HISS gives one N atom replacing one O atom in amorphous In-Ga-Zn oxide (In:Ga:Zn atomic ratio 4:2:3) (O site originally coordinated by Ga (1.83 Å), Zn (2.03 Å) and In (2.18 Å)) (remark: a learned potential made the glass; not checked against measurements, and a related check on crystals missed; one site in one model) an energy change on filling the oxygen vacancy from ½N2 (charge 0 before and -1 after, Fermi level at the conduction band edge, negative if favourable) of -0.27 eV and an energy change on filling the oxygen vacancy from ½N2 (charge +2 before and -1 after, Fermi level at the conduction band edge, negative if favourable) of -0.88 eV.
HSE06 (relaxed in HSE06) predicts that the F dopant at the O site of amorphous In-Ga-O with cation ratio In:Ga = 1:2 (oxygen site, original nearest neighbors: Ga 1.78 Å, In 2.05 Å, In 2.12 Å) (remark: a learned potential made the glass; not checked against measurements; one site in one model) has an energy change on filling the oxygen vacancy from ½F2 (charge 0 before and +1 after, Fermi level at the conduction band edge, negative if favourable) of -3.83 eV and an energy change on filling the oxygen vacancy from ½F2 (charge +2 before and +1 after, Fermi level at the conduction band edge, negative if favourable) of -5.49 eV.
DD-PBE0 predicts that amorphous InGaZnO4 (quenching rate = 270 K/ps) with one O atom replaced by F (nearest neighbors of the original O atom: Ga (1.87 Å), Zn (2.03 Å), Zn (2.05 Å), In (2.26 Å)) (remark: a learned potential made the glass; not checked against measurements; one site in one model; includes a lasting rearrangement of the glass) has an energy change on filling the oxygen vacancy from ½F2 (charge 0 before and +1 after, Fermi level at the conduction band edge, negative if favourable) of -4.06 eV and an energy change on filling the oxygen vacancy from ½F2 (charge +2 before and +1 after, Fermi level at the conduction band edge, negative if favourable) of -4.40 eV.
r2SCAN meta-GGA predicts that N on O's site in amorphous In-Ga-Zn oxide (In:Ga:Zn = 3:1:1) (at an O site originally bonded to In at 2.06 Å, In at 2.06 Å, In at 2.17 Å) (remark: a learned potential made the glass; not checked against measurements, and a related check on crystals missed; one site in one model) has an energy change on filling the oxygen vacancy from ½N2 (charge 0 before and -1 after, Fermi level at the conduction band edge, negative if favourable) of 1.22 eV and an energy change on filling the oxygen vacancy from ½N2 (charge +2 before and -1 after, Fermi level at the conduction band edge, negative if favourable) of 0.99 eV.
r2SCAN meta-GGA predicts that N on O's site in amorphous In-Ga-Zn oxide (In:Ga:Zn = 2:3:1) (at an O site originally bonded to Ga at 1.84 Å, Ga at 1.85 Å, In at 2.16 Å) (remark: a learned potential made the glass; not checked against measurements, and a related check on crystals missed; one site in one model) has an energy change on filling the oxygen vacancy from ½N2 (charge 0 before and -1 after, Fermi level at the conduction band edge, negative if favourable) of -0.40 eV and an energy change on filling the oxygen vacancy from ½N2 (charge +2 before and -1 after, Fermi level at the conduction band edge, negative if favourable) of -0.49 eV.
r2SCAN meta-GGA gives one N atom replacing one O atom in amorphous In-Ga-Zn oxide (In:Ga:Zn atomic ratio 1:3:2) (O site with d(O–Ga) = 1.89 Å and d(O–Zn) = 1.99, 1.99, 2.00 Å in the defect-free cell) (remark: a learned potential made the glass; not checked against measurements, and a related check on crystals missed; one site in one model) an energy change on filling the oxygen vacancy from ½N2 (charge 0 before and -1 after, Fermi level at the conduction band edge, negative if favourable) of 0.05 eV and an energy change on filling the oxygen vacancy from ½N2 (charge +2 before and -1 after, Fermi level at the conduction band edge, negative if favourable) of 1.00 eV.
HSE06 hybrid DFT gives one F atom replacing one O atom in amorphous In-Ga-Zn oxide (In:Ga:Zn atomic ratio 5:1:3) (oxygen site, original nearest neighbors: Zn 1.99 Å, In 2.05 Å, In 2.09 Å) (remark: a learned potential made the glass; not checked against measurements; one site in one model) an energy change on filling the oxygen vacancy from ½F2 (charge 0 before and +1 after, Fermi level at the conduction band edge, negative if favourable) of -4.41 eV and an energy change on filling the oxygen vacancy from ½F2 (charge +2 before and +1 after, Fermi level at the conduction band edge, negative if favourable) of -4.45 eV.
HSE06 (relaxed in HSE06) gives the F dopant at the O site of amorphous Ga-Zn-O with cation ratio Ga:Zn = 1:1 (O site with d(O–Ga) = 1.89 Å and d(O–Zn) = 1.94, 1.97, 2.05 Å in the defect-free cell) (remark: a learned potential made the glass; not checked against measurements; one site in one model; includes a lasting rearrangement of the glass) an energy change on filling the oxygen vacancy from ½F2 (charge 0 before and +1 after, Fermi level at the conduction band edge, negative if favourable) of -3.53 eV and an energy change on filling the oxygen vacancy from ½F2 (charge +2 before and +1 after, Fermi level at the conduction band edge, negative if favourable) of -5.44 eV.